Computed values

Cu [Fm-3m], B-N pair (interstitial B and interstitial N), 108-site supercell by RPBE on rescaled r2SCAN geometries (remark: not checked against measurements; the lone B has another site of nearly the same energy; only an order of magnitude, with no vibrational entropy) => log₁₀ K_eq for the pairing reaction X + Y ⇌ XY at 100 °C (dilute limit, concentrations normalized per host atom) 8.3, log₁₀ K_eq for the pairing reaction X + Y ⇌ XY at 400 °C (dilute limit, concentrations normalized per host atom) 5.0